Computed values

| formula | symmetry | system | method | remark | result | experimental value |
|---|---|---|---|---|---|---|
| Pd$_{2}$SnSe$_{3}$ | P-3, #147 | neutral He interstitial (He$_{i}$), 36-atom simulation cell | GAM | - | density of states within about 0.4 eV of the Fermi level 0.498 states/eV per atom | - |
| VMo$_{4}$(001) surface | C2/m, #12 | slab thickness = 10.7 Å | r2SCAN+SOC | - | density of states within about 0.2 eV of the Fermi level 0.718 states/eV per atom | - |
| fct CoPt | - | Y-on-Pt substitution (YPt), 1 out of 16 | r2SCAN | - | lattice constant a 2.716 Å; lattice constant c 3.716 Å; mean distance from the doped site to its 12 nearest neighbours 2.807 Å; change in volume per atom 2.733 % | - |
| CaNiSiGe$_{2}$(100) surface | I4mm, #107 | slab thickness = 8.4 Å | PBEsol | - | density of states within about 0.2 eV of the Fermi level 0.447 states/eV per atom | - |
| CaPdGe | P21/c | - | PBEsol | - | density of states within about 0.4 eV of the Fermi level 0.407 states/eV per atom; shear modulus (Hill average) 28.57 GPa; Young's modulus (Hill average) 74.98 GPa; Poisson's ratio (Hill average) 0.312; longitudinal speed of sound in a polycrystal 4.154 km/s; transverse speed of sound in a polycrystal 2.171 km/s | - |
| MgSnSi$_{2}$O$_{6}$ | C2/c, #15 | - | r2SCAN | - | energy of formation -2.63 eV/atom | - |
| Cs$_{2}$MgFeH$_{6}$ | P-3m1, #164 | - | PBEsol | - | energy of formation -0.30 eV/atom | - |
| PdPb$_{2}$(100) surface | I4/mcm, #140 | slab thickness = 17.2 Å | HSE06 | - | density of states within about 0.2 eV of the Fermi level 0.439 states/eV per atom | - |
| HgB$_{4}$O$_{7}$ | Pmn2$_{1}$, #31 | Al-on-B substitution (AlB) (site 2 of 2), 1 out of 16 | PBEsol | doubtful: the cell isn't fully relaxed | substitution energy -0.39 eV | - |
| Ni$_{3}$Sn | P6$_{3}$/mmc, #194 | - | PBEsol+DMFT | - | largest lasting moment of a d shell in the paramagnet 0.092 μB; largest instantaneous moment of a d shell 0.985 μB; mass enhancement of the quasiparticles 1.508 | - |
| Lu2AlNbO7 | Cm | neutral O vacancy (site 3 of 5), 33-atom cell, from the pure elements | MACE-MPA-0 (machine-learned potential) | - | defect formation energy 5.59 eV | - |
| Cu$_{8}$In(100) surface | I4/mmm, #139 | slab thickness = 3.9 Å | PBEsol | - | surface energy 1.78 J/m2 | - |
| ordered Sr$_{0.5}$Ca$_{0.5}$O | I4$_{1}$/amd, #141 | - | HSE06 | - | energy of formation -2.88 eV/atom | - |
| GaAl7Sb4As4 | Pmm2 | - | PBEsol | - | volume 26.0 Å³/atom | - |
| MgLaAu4Zn2 | R-3m | (10-10) surface, 5.1 Å film | HSE06 | - | calculated band gap 0.00 eV | - |
| Cs$_{2}$LiCdF$_{6}$ | Fm-3m, #225 | - | WC | - | density of states within about 0.4 eV of the Fermi level 0.994 states/eV per atom | - |
| KNa2P | Pmmn | (100) surface, 14.7 Å film | PBEsol+D3(BJ) | - | electron affinity 2.48 eV | - |
| RbLiCrO$_{4}$ | P6$_{3}$, #173 | Hg-on-Li substitution (HgLi), 1 out of 6 | LDA | - | net spin moment of the cell 0.999 μB; largest spin moment on one atom 0.360 μB | - |
| RuNi$_{2}$Al$_{3}$ | P4/mmm, #123 | - | PET-OMat-S (machine-learned potential) | without LO-TO splitting | top optical phonon 369 cm-1 | - |
| Ta$_{2}$Si | I4/mcm, #140 | Be-on-Si substitution (BeSi), Be doping level: 25% | MVS | - | density of states within about 0.4 eV of the Fermi level 0.415 states/eV per atom | - |
| Cs2LuAgCl6 | Fm-3m | neutral Lu vacancy, 40-atom cell, from the pure elements | PBEsol | doubtful | defect formation energy 9.07 eV | - |
| Ca$_{4}$AuAgN$_{2}$ | Amm2, #38 | - | r2SCAN | - | lattice constant a 4.905 Å; lattice constant b 3.558 Å; lattice constant c 18.22 Å; density 5.150 g/cm³; mean distance to the nearest neighbour 2.507 Å; shortest distance between two atoms 2.387 Å | - |
| AgGaO$_{2}$(100) surface | Pna2$_{1}$, #33 | slab thickness = 10.9 Å | SCAN+rVV10 | - | electron affinity 5.32 eV | - |
| ilmenite NiTiO$_{3}$ | - | - | HSE06 | not the ground state | calculated widest gap near the Fermi level 4.078 eV; calculated gap between filled and empty levels 4.078 eV; largest spin moment on one atom 1.740 μB | ordered moment = 2.3 μB (for Ni, neutron diffraction) |